Q: What does ωB97X-D3(BJ) give for gaseous Cu(CH3N(CH2)CH2CH(CH3)O)(dmap) (dmap: 1-dimethylamino-2-propoxide)?
A: The dipole moment is 1.67 D.

Q: What does ωB97X-D3(BJ) give for gaseous SiH2Cl?
A: The dipole moment is 1.19 D.

Task: estimate the ωB97X-D3(BJ) result for gaseous PtH(SiHCl2)(CH3)2 (remark: a species has a lower, rearranged form).
Answer: dipole moment 1.50 D

Q: What does PBE0-D3(BJ) give for gaseous [AlH2Et]2?
A: The dipole moment is 0.00 D, the HOMO energy is -7.53 eV, the calculated HOMO-LUMO gap is 7.01 eV, the zero-point energy is 419.7 kJ/mol, the standard entropy at 298 K is 419 J/(mol K) and the harmonic wavenumber of the strongest infrared band is 1449 cm-1.

Q: What does ωB97X-D3(BJ) give for gaseous Rh(SiH3)(acac)2 (acac: acetylacetonate)?
A: The dipole moment is 0.41 D.

Q: What does ωB97M-V without VV10//ωB97X-D3(BJ) give for gaseous Pt(CO)2(CNMe) (name: dicarbonyl(methyl isocyanide)platinum)?
A: The dipole moment is 6.14 D.

Task: estimate the ωB97M-V without VV10//ωB97X-D3(BJ) result for gaseous Mn(CO)2 (name: dicarbonylmanganese).
Answer: dipole moment 0.00 D

Task: estimate the ωB97M-V without VV10//ωB97X-D3(BJ) result for gaseous SF2 (name: sulfur difluoride).
Answer: dipole moment 1.09 D

Q: What does scalar-relativistic r²SCAN give for an isolated pair of neutral Cs and Hf atoms (lowest electronic state found, positive if the Hf end is positive)?
A: The dipole moment (2.6 Å apart) is -6.44 D, the dipole moment (2.8 Å apart) is -6.90 D and the dipole moment (3 Å apart) is -7.27 D.

Task: estimate the ωB97X-D3(BJ) result for gaseous Pt(CH3CH(CH3)O)Cl(CO)2.
Answer: dipole moment 3.74 D

Q: What does rev-vdW-DF2 give for gaseous Ga2Br6 (from the crystal with space group P21/c, 2 formula units per primitive cell)?
A: The dipole moment is 0.00 D and the mean Ga-Br bond length is 2.385 Å.

Task: estimate the scalar-relativistic r²SCAN result for a pair of neutral Cu and Mo atoms in vacuum (lowest state identified, negative values mean the molybdenum end is negative).
Answer: dipole moment (1.3 Å apart) 3.60 D, dipole moment (1.4 Å apart) 2.03 D, dipole moment (1.5 Å apart) 2.00 D, dipole moment (1.6 Å apart) 1.88 D, dipole moment (1.8 Å apart) 1.54 D and dipole moment (2 Å apart) 1.31 D

Task: estimate the PBE0-D3(BJ) result for gaseous ZnH(nPr).
Answer: dipole moment 0.75 D, HOMO energy -7.07 eV, calculated HOMO-LUMO gap 6.59 eV, zero-point energy 260.4 kJ/mol, standard entropy at 298 K 332 J/(mol K) and harmonic wavenumber of the strongest infrared band 1923 cm-1

Task: estimate the PBE0-D3(BJ) result for gaseous Si(vinyl)Cl3.
Answer: dipole moment 2.15 D, HOMO energy -8.65 eV, calculated HOMO-LUMO gap 7.38 eV, zero-point energy 127.2 kJ/mol, standard entropy at 298 K 376 J/(mol K) and harmonic wavenumber of the strongest infrared band 618 cm-1

Q: What does scalar-relativistic r²SCAN give for a pair of neutral Si and Re atoms in vacuum (lowest state identified, negative values mean the rhenium end is negative)?
A: The dipole moment (1.2 Å apart) is 1.89 D, the dipole moment (1.3 Å apart) is -1.08 D, the dipole moment (1.4 Å apart) is -0.53 D, the dipole moment (1.5 Å apart) is 0.13 D, the dipole moment (1.6 Å apart) is 0.90 D and the dipole moment (1.8 Å apart) is 1.76 D.

Q: What does ωB97M-V without VV10//ωB97X-D3(BJ) give for gaseous tBuCl (name: tert-butyl chloride)?
A: The dipole moment is 2.18 D and the mean static electronic polarizability is 9.95 Å³.

Q: What does PBE0-D3(BJ) give for gaseous GeBr2?
A: The dipole moment is 1.88 D, the HOMO energy is -7.83 eV, the calculated HOMO-LUMO gap is 4.65 eV, the zero-point energy is 4.0 kJ/mol, the standard entropy at 298 K is 318 J/(mol K) and the harmonic wavenumber of the strongest infrared band is 280 cm-1.

Task: estimate the ωB97M-V without VV10//ωB97X-D3(BJ) result for gaseous SiMe3F (name: fluorotrimethylsilane).
Answer: dipole moment 1.83 D

Task: estimate the PBE0-D3(BJ) result for gaseous TiCl4(CO).
Answer: dipole moment 2.01 D, HOMO energy -9.26 eV, calculated HOMO-LUMO gap 5.47 eV, zero-point energy 34.1 kJ/mol, standard entropy at 298 K 418 J/(mol K) and harmonic wavenumber of the strongest infrared band 480 cm-1

Q: What does scalar-relativistic r²SCAN give for an isolated pair of neutral Kr and Sr atoms (lowest electronic state found, positive if the Sr end is positive)?
A: The dipole moment (1.3 Å apart) is -0.51 D, the dipole moment (1.4 Å apart) is -0.19 D, the dipole moment (1.5 Å apart) is 0.18 D, the dipole moment (1.6 Å apart) is 0.28 D, the dipole moment (1.8 Å apart) is -0.17 D and the dipole moment (2 Å apart) is -1.08 D.

Q: What does scalar-relativistic r²SCAN give for a pair of neutral Li and K atoms in vacuum (lowest state identified, negative values mean the potassium end is negative)?
A: The dipole moment (2 Å apart) is 2.82 D, the dipole moment (2.2 Å apart) is 2.75 D, the dipole moment (2.4 Å apart) is 2.77 D, the dipole moment (2.6 Å apart) is 2.84 D and the dipole moment (2.8 Å apart) is 2.95 D.

Task: estimate the PBE0-D3(BJ) result for gaseous SnCl3I.
Answer: dipole moment 1.37 D, HOMO energy -8.59 eV, calculated HOMO-LUMO gap 5.25 eV, zero-point energy 11.2 kJ/mol, standard entropy at 298 K 392 J/(mol K) and harmonic wavenumber of the strongest infrared band 394 cm-1

Q: What does PBE0-D3(BJ) give for gaseous RuHBr2?
A: The dipole moment is 0.44 D, the HOMO energy is -7.83 eV, the calculated HOMO-LUMO gap is 3.84 eV, the zero-point energy is 20.1 kJ/mol, the standard entropy at 298 K is 339 J/(mol K) and the harmonic wavenumber of the strongest infrared band is 328 cm-1.

Task: estimate the scalar-relativistic r²SCAN result for a pair of neutral Rb and Te atoms in vacuum (lowest state identified, negative values mean the tellurium end is negative).
Answer: dipole moment (0.3 Å apart) -2.26 D, dipole moment (0.35 Å apart) -3.39 D, dipole moment (0.4 Å apart) -2.62 D, dipole moment (0.45 Å apart) -0.58 D, dipole moment (0.5 Å apart) -2.43 D and dipole moment (0.6 Å apart) -2.57 D